First-principles data

| compound | functional | remark | lowest hopping diffusion barrier [eV] | hopping diffusion barrier E_hop along the next-easiest direction after the easiest [eV] | activation barrier for atomic exchange between the adatom and the surface layer [eV] |
|---|---|---|---|---|---|
| single Ga adatom on the Cu(110) surface | r2SCAN+rVV10 | this method missed its lab check on barriers | 0.261 | 0.899 | 0.307 |